Simulation summary

| formula | symmetry | case | theory | remark | result |
|---|---|---|---|---|---|
| interstitial Au in amorphous Ni₅₅W₄₅ | - | atom relaxed after insertion at the largest voids, unweighted mean over sites | r2SCAN meta-GGA | not checked against measurements; a learned potential made the glass | solution energy referenced to bulk Au 0.88 eV |
| the reaction Al(acac)I2* → AlI2* + acac* on Al-terminated Ni2Al3(10-11) | - | acac: acetylacetonate | harmonic transition-state theory on r2SCAN+rVV10//rev-vdW-DF2 | the same calculation in rev-vdW-DF2 missed its lab check on barriers; DFT didn't follow the whole path | log10 of the rate constant of the forward reaction in s⁻¹ at 200 °C 4.3; log10 of the rate constant of the forward reaction in s⁻¹ at 300 °C 5.9; log10 of the rate constant of the forward reaction in s⁻¹ at 400 °C 7.0; log₁₀(k_−1/s⁻¹), reverse step, per site with θ = 1 for each reacting adsorbate, T = 300 °C 7.6; log10 γ at 300 °C, γ = reaction probability per gas-surface collision 0.0 |
| rutile tin dioxide | P4₂/mnm | Au_{Sn}, μ_tot(q = 0) = 1 μB, μ_tot(q = -1) = 2 μB | r2SCAN meta-GGA | the spin is unsure; one charge would lose its carrier to a band; from an extrapolated curve; such barriers missed their lab check, and real ones can be far lower | Marcus electron-capture barrier, q = 0 0.25 eV; classical barrier for hole capture at charge state -1 (configuration-coordinate diagram) 0.35 eV; Marcus barrier for hole capture in charge state -1 0.25 eV |
| transition state of the gas-phase ligand exchange SiH3N(CH3)2 + In(CH3)3 → SiH2(CH3)(N(CH3)2) + InH(CH3)2 | - | on the singlet potential energy surface | ωB97X-D3(BJ) | - | imaginary frequency magnitude 228 cm⁻¹; length of the additional Si-In bond between the two reactants 2.78 angstrom; order of the additional silicon-indium bond between the two reacting species from Mayer analysis 0.20; total Hirshfeld charge of the reactant 1 fragment -0.08 e |
| Zn on W's site in amorphous Ta40W35Si25 | - | mean over sites | RPBE on r2SCAN geometries | not checked against measurements; a learned potential made the glass; only 1 site gave a value; sites were chosen for an easy hop of the host's atom | impurity–vacancy binding energy with a neighboring V_W (positive values mean attraction) 0.13 eV; migration energy for exchange with a neighbouring W vacancy 1.67 eV; difference in vacancy-mediated diffusion activation energy from W self-diffusion, taken as barrier difference less vacancy binding energy -1.05 eV |
| SiHCl₃(ads) → SiHCl₂(ads) + Cl(ads) on MoSi₂(112) (tetragonal, Si termination, I precoverage 5.6 nm⁻²) | - | 1.24 nm² of surface per periodic cell | rev-vdW-DF2 | this method missed its lab check on clean surfaces' barriers; the barrier may be too high, as the path starts above the reactants' lowest state; the surface itself rearranges; the layer rearranges into a higher form than its reference, and a lower one may exist; the search may have missed a lower arrangement of the layer; it binds differently on the clean surface | change in transition-state energy from the clean surface, with both energies relative to the gas 1.21 eV |
| β-silicon nitride | P6₃/m | Oᵢ-Oᵢ associate, net magnetization 0 μB (q = -2), 1 μB (q = -3), metastable geometry for q = -2 | HISS | a lower electronic state was found; one charge is never the lowest (negative U); the pair isn't bound at some charges; such values missed their lab check | Franck-Condon photoionization energy for electron release from charge -3 5.68 eV; vertical emission energy for radiative capture of a hole by the defect in charge state -3 0.94 eV |
| wurtzite aluminum nitride | - | Hg_{Al}, charge 0, spin 1/2, about C3v symmetry, nucleus: Al with 4 N at 1.89 to 1.92 Å, 7.17 Å from the atom with the most spin | HSE06 hybrid DFT | - | ²⁷Al CQ 2.62 MHz; asymmetry parameter of the electric-field-gradient (EFG) tensor 0.00; net spin within the atom's Voronoi cell 0.003 electrons; PAW-sphere p spin population of the atom 0.002 electrons; d contribution to the site's PAW-sphere spin magnetisation 0.001 electrons |
| near-interface Si vacancy in Si₂N₂O/Si(001) | - | 2.3 Å from interface 1 into the Si, bonded to 4 Si atoms | HSE06 hybrid DFT | one site in one model; a nearby site is lower; a lower state of another sort isn't counted; includes a wider rearrangement of the stack; not converged with the cell's size; this method missed its lab check | vertical charge transition level above the Si VBM (charge +2 → +1) 0.33 eV; Franck-Condon relaxation energy in charge state +1 after the vertical transition from +2 0.26 eV; vertical charge transition level above the Si VBM (charge +1 → +2) -0.19 eV; Franck-Condon relaxation energy in charge state +2 after the vertical transition from +1 0.26 eV; total mass-weighted displacement, +2/+1 2.4 amu^½ Å |
| Zn₂SnO₄ (P₄₁₂₂) with 12.5% In substitution for Zn (3.1×10²¹ cm⁻³) | - | periodic neutral impurity centers of point group 2, first coordination shell of 4 O, pristine r2SCAN lattice vectors, non-SOC calculation | TASK on r2SCAN geometries | not checked against measurements; another form is close in energy, and other methods may prefer it | doped-to-undoped band velocity ratio at the Fermi surface, corrected for supercell band folding 1.04; Fermi-surface spectral weight of the unfolded band 91 %; In-projected weight of the band at EF 16 %; wavefunction weight of the undoped band on the replaced atom at kF 3.1 % |
| HfZrO4 | Pc | Y on Hf's site next to interstitial H, an ordered alloy, in its lowest form at each charge | HSE06 hybrid DFT | not checked against measurements | ΔE_form at ε_vol = -1.5% (hydrostatic), q = -2, EF at VBM 199 meV; ΔE_form at ε_vol = +1.5% (hydrostatic), q = -2, EF at VBM -182 meV; formation enthalpy change of the defect in charge state -2 with -2% equibiaxial strain in the (001) plane, Fermi energy at the valence-band edge 159 meV; formation enthalpy change of the defect in charge state -2 with +2% equibiaxial strain in the (001) plane, Fermi energy at the valence-band edge -160 meV; ΔEf (q = -2, EF = E_VBM) at -1% strain under uniaxial stress along [100] -25 meV; ΔEf (q = -2, EF = E_VBM) at +1% strain under uniaxial stress along [100] 23 meV |
| hydroxylated α-Al2O3(0001), with 15.3 bridging OH per nm² | - | band of the Mo-Cl stretch of Cl bonded to Mo (mixed with the skeletal bend at Mo bonded to three Cl and two O; the higher in wavenumber of 2 such; 2 modes per cell) at the reacting site after the step O-MoCl4* + H2O → O-MoCl3(OH)* + HCl (earlier: MoCl5 binds at O-H and loses Cl as HCl), 1.4 nm² cell | r2SCAN+rVV10 | the product may have lower forms | ⟨d⟩ of the stretching bonds 2.324 angstrom; axial component of the bond's Cartesian interatomic force constant 10.4 eV/Å² |